{"formula": "YNi₂Si₂", "sg": "I4/mmm, No. 139", "xc": "r²SCAN", "remark": "not checked against measurements", "(ρ₀λ)_a, constant mean free path [×10⁻¹⁶ Ω m²]": 11.7, "product of bulk resistivity and electron mean free path for current along c, with constant mean free path [×10⁻¹⁶ Ω m²]": 8.40, "orientation-averaged ρ₀λ figure of merit in the constant-mean-free-path approximation [×10⁻¹⁶ Ω m²]": 10.3}
{"formula": "CaAu", "sg": "Cmcm, No. 63", "case": "r²SCAN geometry, a < c < b setting", "xc": "LAK", "(ρ₀λ)_a, constant mean free path [×10⁻¹⁶ Ω m²]": 19.9, "ρλ along the b axis at constant λ [×10⁻¹⁶ Ω m²]": 15.7, "product of bulk resistivity and electron mean free path for current along c, with constant mean free path [×10⁻¹⁶ Ω m²]": 10.1, "resistivity-mean free path product ρλ in the constant-λ approximation (from the orientationally averaged conductivity) [×10⁻¹⁶ Ω m²]": 14.1}
{"formula": "Ta5Ga3", "sg": "I4/mcm", "case": "r2SCAN structure", "xc": "PBEsol", "(ρ₀λ)_a, constant mean free path [×10⁻¹⁶ Ω m²]": 30.4, "product of bulk resistivity and electron mean free path for current along c, with constant mean free path [×10⁻¹⁶ Ω m²]": 13.3, "resistivity-mean free path product ρλ in the constant-λ approximation (from the orientationally averaged conductivity) [×10⁻¹⁶ Ω m²]": 21.3}
{"formula": "hcp Mg", "sg": "P63/mmc", "case": "r2SCAN structure", "xc": "r²SCAN", "(ρ₀λ)_a, constant mean free path [×10⁻¹⁶ Ω m²]": 10.9, "product of bulk resistivity and electron mean free path for current along c, with constant mean free path [×10⁻¹⁶ Ω m²]": 9.73, "resistivity-mean free path product ρλ in the constant-λ approximation (from the orientationally averaged conductivity) [×10⁻¹⁶ Ω m²]": 10.5}
{"formula": "parkerite-type Ni₃Bi₂Se₂", "case": "r2SCAN-relaxed structure, c < b < a", "xc": "r²SCAN + spin-orbit coupling", "resistivity-mean free path product ρλ in the constant-λ approximation (from the orientationally averaged conductivity) [×10⁻¹⁶ Ω m²]": 24.5}
{"formula": "SrAu₃In₃", "sg": "Pmmn, No. 59", "case": "r2SCAN-relaxed structure, a < b < c", "xc": "r²SCAN", "(ρ₀λ)_a, constant mean free path [×10⁻¹⁶ Ω m²]": 14.3, "ρλ along the b axis at constant λ [×10⁻¹⁶ Ω m²]": 18.1, "product of bulk resistivity and electron mean free path for current along c, with constant mean free path [×10⁻¹⁶ Ω m²]": 24.3, "resistivity-mean free path product ρλ in the constant-λ approximation (from the orientationally averaged conductivity) [×10⁻¹⁶ Ω m²]": 18.0}
{"formula": "full-Heusler Ni₂HfSn", "case": "cell and coordinates from the r²SCAN meta-GGA", "xc": "HSE06", "ρ₀λ product (constant mean free path approximation) [×10⁻¹⁶ Ω m²]": 15.7}
{"formula": "D019 MoRh₃", "sg": "P6₃/mmc, No. 194", "case": "cell and coordinates from the r²SCAN meta-GGA", "xc": "r²SCAN + spin-orbit coupling", "(ρ₀λ)_a, constant mean free path [×10⁻¹⁶ Ω m²]": 9.91, "product of bulk resistivity and electron mean free path for current along c, with constant mean free path [×10⁻¹⁶ Ω m²]": 7.87, "resistivity-mean free path product ρλ in the constant-λ approximation (from the orientationally averaged conductivity) [×10⁻¹⁶ Ω m²]": 9.12}
{"formula": "In₃Te₄", "sg": "R3̄m, No. 166", "case": "cell and coordinates from the r²SCAN meta-GGA", "xc": "LAK", "remark": "without dispersion, so weakly bound layers or chains may lie too far apart", "(ρ₀λ)_a, constant mean free path [×10⁻¹⁶ Ω m²]": 30.9, "product of bulk resistivity and electron mean free path for current along c, with constant mean free path [×10⁻¹⁶ Ω m²]": 221, "resistivity-mean free path product ρλ in the constant-λ approximation (from the orientationally averaged conductivity) [×10⁻¹⁶ Ω m²]": 43.4}
{"formula": "V3CAs", "sg": "Cmcm", "case": "r2SCAN structure, axes a < c < b", "xc": "HSE06", "(ρ₀λ)_a, constant mean free path [×10⁻¹⁶ Ω m²]": 11.8, "ρλ along the b axis at constant λ [×10⁻¹⁶ Ω m²]": 17.6, "product of bulk resistivity and electron mean free path for current along c, with constant mean free path [×10⁻¹⁶ Ω m²]": 11.3, "resistivity-mean free path product ρλ in the constant-λ approximation (from the orientationally averaged conductivity) [×10⁻¹⁶ Ω m²]": 13.0}
{"formula": "LuPtSn", "sg": "P6̄2m, No. 189", "case": "cell and coordinates from the r²SCAN meta-GGA", "xc": "HSE06", "(ρ₀λ)_a, constant mean free path [×10⁻¹⁶ Ω m²]": 49.3, "product of bulk resistivity and electron mean free path for current along c, with constant mean free path [×10⁻¹⁶ Ω m²]": 14.0, "resistivity-mean free path product ρλ in the constant-λ approximation (from the orientationally averaged conductivity) [×10⁻¹⁶ Ω m²]": 26.7}
{"formula": "V₃GeN", "sg": "Cmcm, No. 63", "case": "r²SCAN geometry, a < c < b setting", "xc": "r²SCAN + spin-orbit coupling", "remark": "a lower, magnetic state may exist", "(ρ₀λ)_a, constant mean free path [×10⁻¹⁶ Ω m²]": 11.9, "ρλ along the b axis at constant λ [×10⁻¹⁶ Ω m²]": 13.3, "product of bulk resistivity and electron mean free path for current along c, with constant mean free path [×10⁻¹⁶ Ω m²]": 10.7, "resistivity-mean free path product ρλ in the constant-λ approximation (from the orientationally averaged conductivity) [×10⁻¹⁶ Ω m²]": 11.9}